compound; space group; case; theory; remark; result
Y4Si2O7S3; I4_1/amd; free carriers (electrons); HSE06 hybrid DFT; -; 600 K Seebeck coefficient when doped to 1e+21 carriers per cubic centimeter -37 μV K⁻¹
Ba5Sn3; I4/mcm; free carriers (electrons); HSE06 + spin-orbit coupling; -; 600 K Seebeck coefficient when doped to 1e+20 carriers per cubic centimeter 1 μV K⁻¹
YWC2; Pnma; free carriers (electrons); r²SCAN + spin-orbit coupling; The undoped crystal's own electrons and holes change the coefficient by 10 μV/K or more up to 10²¹ per cm³ at 300 K, up to 10²¹ at 600 K and up to 10²¹ at 900 K, and the second set's often at heavier doping and lower temperature too. Those values, of which some even have their sign reversed, hang on the overlap, and on giving electrons and holes the same relaxation time. r2SCAN can close a real gap. HSE06 gives these bands no gap; "600 K Seebeck coefficient when doped to 1e+18 carriers per cubic centimeter -1 μV K⁻¹; 600 K Seebeck coefficient when doped to 1e+19 carriers per cubic centimeter -1 μV K⁻¹; 600 K Seebeck coefficient when doped to 1e+20 carriers per cubic centimeter -1 μV K⁻¹; 600 K Seebeck coefficient when doped to 1e+21 carriers per cubic centimeter 0 μV K⁻¹"
Ba2BiScO6; Fm-3m; hole-type charge carriers; HSE06 + spin-orbit coupling; -; "600 K Seebeck coefficient when doped to 1e+18 carriers per cubic centimeter 814 μV K⁻¹; 600 K Seebeck coefficient when doped to 1e+19 carriers per cubic centimeter 615 μV K⁻¹; 600 K Seebeck coefficient when doped to 1e+20 carriers per cubic centimeter 417 μV K⁻¹; 600 K Seebeck coefficient when doped to 1e+21 carriers per cubic centimeter 223 μV K⁻¹"
YTe2; P4/nmm; electrons; r²SCAN + spin-orbit coupling; The undoped crystal's own electrons and holes change the coefficient by 10 μV/K or more up to 10²¹ per cm³ at 300 K, up to 10²¹ at 600 K and up to 10²¹ at 900 K, and the second set's often at heavier doping and lower temperature too. Those values, of which some even have their sign reversed, hang on the overlap, and on giving electrons and holes the same relaxation time. r2SCAN can close a real gap; "600 K Seebeck coefficient when doped to 1e+18 carriers per cubic centimeter 2 μV K⁻¹; 600 K Seebeck coefficient when doped to 1e+19 carriers per cubic centimeter 2 μV K⁻¹; 600 K Seebeck coefficient when doped to 1e+20 carriers per cubic centimeter 2 μV K⁻¹"
zinc oxide; P6_3mc; hole-type charge carriers; HSE06 + spin-orbit coupling; -; "600 K Seebeck coefficient when doped to 1e+18 carriers per cubic centimeter 742 μV K⁻¹; 600 K Seebeck coefficient when doped to 1e+19 carriers per cubic centimeter 543 μV K⁻¹; 600 K Seebeck coefficient when doped to 1e+20 carriers per cubic centimeter 347 μV K⁻¹; 600 K Seebeck coefficient when doped to 1e+21 carriers per cubic centimeter 165 μV K⁻¹"
Bi4As2S3; P-3m1; hole-type charge carriers; HSE06 + spin-orbit coupling; -; 600 K Seebeck coefficient when doped to 1e+21 carriers per cubic centimeter 95 μV K⁻¹
ZnBeTe2; I-42d; free carriers (electrons); HSE06 + spin-orbit coupling; -; "600 K Seebeck coefficient when doped to 1e+18 carriers per cubic centimeter -578 μV K⁻¹; 600 K Seebeck coefficient when doped to 1e+19 carriers per cubic centimeter -382 μV K⁻¹; 600 K Seebeck coefficient when doped to 1e+20 carriers per cubic centimeter -209 μV K⁻¹; 600 K Seebeck coefficient when doped to 1e+21 carriers per cubic centimeter -101 μV K⁻¹"
BaSc2Si3O10; P21/m; electrons; HSE06 + spin-orbit coupling; The electrons are so heavy that they may hop rather than move in bands, which the calculation assumes; "600 K Seebeck coefficient when doped to 1e+18 carriers per cubic centimeter -840 μV K⁻¹; 600 K Seebeck coefficient when doped to 1e+19 carriers per cubic centimeter -641 μV K⁻¹; 600 K Seebeck coefficient when doped to 1e+20 carriers per cubic centimeter -443 μV K⁻¹; 600 K Seebeck coefficient when doped to 1e+21 carriers per cubic centimeter -245 μV K⁻¹"
YPtGe2; Immm; free carriers (electrons); r²SCAN + spin-orbit coupling; The undoped crystal's own electrons and holes change the coefficient by 10 μV/K or more up to 10²¹ per cm³ at 300 K, up to 10²¹ at 600 K and up to 10²¹ at 900 K, and the second set's often at heavier doping and lower temperature too. Those values, of which some even have their sign reversed, hang on the overlap, and on giving electrons and holes the same relaxation time. HSE06 gives these bands no gap; 600 K Seebeck coefficient when doped to 1e+20 carriers per cubic centimeter 4 μV K⁻¹
SbTe; P-3m1; holes; HSE06 + spin-orbit coupling; -; 600 K Seebeck coefficient when doped to 1e+21 carriers per cubic centimeter 26 μV K⁻¹
AgSc(SO4)2; C2/m; free carriers (electrons); HSE06 + spin-orbit coupling; -; "600 K Seebeck coefficient when doped to 1e+18 carriers per cubic centimeter -746 μV K⁻¹; 600 K Seebeck coefficient when doped to 1e+19 carriers per cubic centimeter -548 μV K⁻¹; 600 K Seebeck coefficient when doped to 1e+20 carriers per cubic centimeter -351 μV K⁻¹; 600 K Seebeck coefficient when doped to 1e+21 carriers per cubic centimeter -162 μV K⁻¹"
CaBi2F12; P-1; hole-type charge carriers; HSE06 + spin-orbit coupling; The holes are so heavy that they may hop rather than move in bands, which the calculation assumes; "600 K Seebeck coefficient when doped to 1e+18 carriers per cubic centimeter 908 μV K⁻¹; 600 K Seebeck coefficient when doped to 1e+19 carriers per cubic centimeter 710 μV K⁻¹; 600 K Seebeck coefficient when doped to 1e+20 carriers per cubic centimeter 512 μV K⁻¹; 600 K Seebeck coefficient when doped to 1e+21 carriers per cubic centimeter 314 μV K⁻¹"
MoNiP2; P6_3/mmc; hole-type charge carriers; r²SCAN + spin-orbit coupling; The undoped crystal's own electrons and holes change the coefficient by 10 μV/K or more up to 10²¹ per cm³ at 300 K, up to 10²¹ at 600 K and up to 10²¹ at 900 K, and the second set's often at heavier doping and lower temperature too. Those values, of which some even have their sign reversed, hang on the overlap, and on giving electrons and holes the same relaxation time. r2SCAN can close a real gap. HSE06 gives these bands no gap; "600 K Seebeck coefficient when doped to 1e+18 carriers per cubic centimeter -3 μV K⁻¹; 600 K Seebeck coefficient when doped to 1e+19 carriers per cubic centimeter -3 μV K⁻¹; 600 K Seebeck coefficient when doped to 1e+20 carriers per cubic centimeter -3 μV K⁻¹"
Sr5Ta4O15; P-3c1; electrons; r²SCAN + spin-orbit coupling; -; "600 K Seebeck coefficient when doped to 1e+18 carriers per cubic centimeter -649 μV K⁻¹; 600 K Seebeck coefficient when doped to 1e+19 carriers per cubic centimeter -452 μV K⁻¹; 600 K Seebeck coefficient when doped to 1e+20 carriers per cubic centimeter -262 μV K⁻¹; 600 K Seebeck coefficient when doped to 1e+21 carriers per cubic centimeter -133 μV K⁻¹"
hafnium diphosphide; Pnma; free carriers (electrons); r²SCAN + spin-orbit coupling; The undoped crystal's own electrons and holes change the coefficient by 10 μV/K or more up to 10²¹ per cm³ at 300 K, up to 10²¹ at 600 K and up to 10²¹ at 900 K, and the second set's often at heavier doping and lower temperature too. Those values, of which some even have their sign reversed, hang on the overlap, and on giving electrons and holes the same relaxation time. r2SCAN can close a real gap. HSE06 gives these bands no gap; 600 K Seebeck coefficient when doped to 1e+20 carriers per cubic centimeter -3 μV K⁻¹
InGa5As4; R3m; electrons; r²SCAN + spin-orbit coupling; The undoped crystal's own electrons and holes change the coefficient by 10 μV/K or more up to 10²¹ per cm³ at 300 K, up to 10²¹ at 600 K and up to 10²¹ at 900 K, and the second set's often at heavier doping and lower temperature too. Those values hang on the overlap, and on giving electrons and holes the same relaxation time. r2SCAN can close a real gap. HSE06 gives these bands no gap; "600 K Seebeck coefficient when doped to 1e+18 carriers per cubic centimeter -6 μV K⁻¹; 600 K Seebeck coefficient when doped to 1e+19 carriers per cubic centimeter -6 μV K⁻¹"
InTeS; P2_1/c; hole-type charge carriers; r²SCAN + spin-orbit coupling; The undoped crystal's own electrons and holes change the coefficient by 10 μV/K or more up to 10¹⁹ per cm³ at 300 K, up to 10²⁰ at 600 K and up to 10²⁰ at 900 K, and the second set's often at heavier doping and lower temperature too. Those values hang on the gap, and on giving electrons and holes the same relaxation time. r2SCAN usually makes a gap too narrow. HSE06 gives these bands a gap of 0.46 eV; 600 K Seebeck coefficient when doped to 1e+18 carriers per cubic centimeter 34 μV K⁻¹
NaC3H2O3N3·H2O; P-1; hole-type charge carriers; HSE06 + spin-orbit coupling; The holes are so heavy that they may hop rather than move in bands, which the calculation assumes; "600 K Seebeck coefficient when doped to 1e+18 carriers per cubic centimeter 803 μV K⁻¹; 600 K Seebeck coefficient when doped to 1e+19 carriers per cubic centimeter 605 μV K⁻¹; 600 K Seebeck coefficient when doped to 1e+20 carriers per cubic centimeter 406 μV K⁻¹; 600 K Seebeck coefficient when doped to 1e+21 carriers per cubic centimeter 206 μV K⁻¹"
CdI2-type nickel dioxide; -; hole-type charge carriers; HSE06 + spin-orbit coupling; -; "600 K Seebeck coefficient when doped to 1e+18 carriers per cubic centimeter 812 μV K⁻¹; 600 K Seebeck coefficient when doped to 1e+19 carriers per cubic centimeter 614 μV K⁻¹; 600 K Seebeck coefficient when doped to 1e+20 carriers per cubic centimeter 415 μV K⁻¹; 600 K Seebeck coefficient when doped to 1e+21 carriers per cubic centimeter 218 μV K⁻¹"
BaNbO2N; P4mm; hole-type charge carriers; HSE06 + spin-orbit coupling; -; "600 K Seebeck coefficient when doped to 1e+18 carriers per cubic centimeter 843 μV K⁻¹; 600 K Seebeck coefficient when doped to 1e+19 carriers per cubic centimeter 644 μV K⁻¹; 600 K Seebeck coefficient when doped to 1e+20 carriers per cubic centimeter 447 μV K⁻¹; 600 K Seebeck coefficient when doped to 1e+21 carriers per cubic centimeter 255 μV K⁻¹"
51R-SiC; R3m; electrons; HSE06 + spin-orbit coupling; -; "600 K Seebeck coefficient when doped to 1e+18 carriers per cubic centimeter -521 μV K⁻¹; 600 K Seebeck coefficient when doped to 1e+19 carriers per cubic centimeter -323 μV K⁻¹; 600 K Seebeck coefficient when doped to 1e+20 carriers per cubic centimeter -133 μV K⁻¹; 600 K Seebeck coefficient when doped to 1e+21 carriers per cubic centimeter -76 μV K⁻¹"
ThPSe; P4/nmm; free carriers (electrons); r²SCAN + spin-orbit coupling; The undoped crystal's own electrons and holes change the coefficient by 10 μV/K or more up to 10²¹ per cm³ at 300 K, up to 10²¹ at 600 K and up to 10²¹ at 900 K, and the second set's often at heavier doping and lower temperature too. Those values, of which some even have their sign reversed, hang on the overlap, and on giving electrons and holes the same relaxation time. r2SCAN can close a real gap; "600 K Seebeck coefficient when doped to 1e+18 carriers per cubic centimeter 1 μV K⁻¹; 600 K Seebeck coefficient when doped to 1e+19 carriers per cubic centimeter 1 μV K⁻¹; 600 K Seebeck coefficient when doped to 1e+20 carriers per cubic centimeter 1 μV K⁻¹"
LaBiO4; C2/c; hole-type charge carriers; HSE06 + spin-orbit coupling; -; "600 K Seebeck coefficient when doped to 1e+18 carriers per cubic centimeter 830 μV K⁻¹; 600 K Seebeck coefficient when doped to 1e+19 carriers per cubic centimeter 632 μV K⁻¹; 600 K Seebeck coefficient when doped to 1e+20 carriers per cubic centimeter 434 μV K⁻¹; 600 K Seebeck coefficient when doped to 1e+21 carriers per cubic centimeter 242 μV K⁻¹"